Simulation summary

crystal	symmetry	method	DOS near E_F (about ±0.4 eV) [states/eV per atom]
La8AsSe4S3	No. 166	r2SCAN+SOC	0.501